First-principles data

Calculations on Bi1 Ca1 O6 P1 (P312) with PBEsol yield an energy of formation of -1.91 eV/atom.

Calculations on Al1 As1 Ga6 Sb6 (Imm2) with PBEsol yield an energy of formation of -0.15 eV/atom.

With PBEsol, we obtain for TaTiNbMo3 (P2/m) an energy of formation of -0.09 eV/atom.

With HSE06, we obtain for Nb2 Ta6 Zr1 (P-3m1) (remark: doubtful: it includes the strain energy of another functional's geometry) an energy of formation of 0.06 eV/atom.

With PBEsol, we obtain for MgSnO3 (Cmcm) an energy of formation of -2.07 eV/atom.

With LDA, we obtain for Mn3Ga2Si (Cmmm) (remark: doubtful: it includes the strain energy of another functional's geometry) an energy of formation of -0.07 eV/atom.

Calculations on LuCuSSe (C2/m) with HSE06 yield an energy of formation of -1.47 eV/atom.

Calculations on NaLi2AcP2 (P-3m1) with PBEsol yield an energy of formation of -0.91 eV/atom.

Calculations on Ga1 S8 Ti4 (F-43m) with MS0 yield an energy of formation of -1.35 eV/atom.

With SevenNet-0 (machine-learned potential), we obtain for TaMoRuRh5 (Pmm2) an energy of formation of -0.38 eV/atom.

Calculations on Ge1 Mg2 Pb3 Sn2 Te8 (C2/m) with r2SCAN yield an energy of formation of -0.46 eV/atom.

Calculations on Al4 Cu1 Ni2 (R-3m) with HSE06 yield an energy of formation of -0.27 eV/atom.

With PET-MAD-S 1.6 (machine-learned potential), we obtain for LiZn2AlSe4 (I-4) an energy of formation of -1.06 eV/atom.

Calculations on Hf1 Nb1 Sn2 Ta1 Zr1 (Aem2) with PET-OMAD-S (machine-learned potential) yield an energy of formation of -0.39 eV/atom.

Calculations on La1 Nb1 P2 (R-3m) with LDA (remark: doubtful: it includes the strain energy of another functional's geometry) yield an energy of formation of -1.16 eV/atom.

With PET-OMAD-S (machine-learned potential), we obtain for In1 N3 Sn1 Zn1 (Cc) an energy of formation of -0.05 eV/atom.

With PBEsol, we obtain for Ca1 Fe1 Ra1 S6 Sr1 (F-43m) (FM) an energy of formation of -1.16 eV/atom.

Calculations on Cd2Zn4Se3S3 (P1) with PET-OMAD-S (machine-learned potential) yield an energy of formation of -0.69 eV/atom.

With LAK, we obtain for Al2 Co1 Pt2 (Imm2) (remark: doubtful: it includes the strain energy of another functional's geometry) an energy of formation of -0.43 eV/atom.

Calculations on Bi2 Cu1 Ge1 (I-42d) with r2SCAN yield an energy of formation of 0.26 eV/atom.

With PET-OMat-S (machine-learned potential), we obtain for Cd1 Co1 Ni2 (P4/mmm) an energy of formation of 0.11 eV/atom.

With PET-OMat-S (machine-learned potential), we obtain for Pt3 Ti2 (Cmcm) an energy of formation of -0.94 eV/atom.

Calculations on Co1 Se8 V4 (C2/m) with HSE06 (remark: doubtful: it includes the strain energy of another functional's geometry) yield an energy of formation of -0.94 eV/atom.

With PET-OMat-S (machine-learned potential), we obtain for Hf1 N4 Ti1 V1 (Cmc21) an energy of formation of -1.37 eV/atom.

Calculations on Li3PSe4 (I-42m) with HSE06 yield an energy of formation of -0.87 eV/atom.

With optB86b-vdW, we obtain for AuInTe2 (I-42d) (remark: doubtful: it includes the strain energy of another functional's geometry) an energy of formation of -0.14 eV/atom.

Calculations on Ca2 Cs1 K1 P2 (P4mm) with TPSS (remark: doubtful: it includes the strain energy of another functional's geometry) yield an energy of formation of -0.86 eV/atom.

Calculations on Ni3AgCu2Al2 (R3m) with HSE06 (remark: doubtful: it includes the strain energy of another functional's geometry) yield an energy of formation of -0.18 eV/atom.

With HSE06, we obtain for Ba1 Br1 Lu1 Te2 (P4/mmm) an energy of formation of -1.76 eV/atom.

Calculations on Ca1 S3 Sn2 (P-3m1) with WC yield an energy of formation of -1.12 eV/atom.

Calculations on Ag1 Al1 Br3 F1 (P1) with PET-MAD-S 1.6 (machine-learned potential) yield an energy of formation of -1.57 eV/atom.

With PBEsol, we obtain for Au1 Lu1 Pd3 (P-1) an energy of formation of -0.64 eV/atom.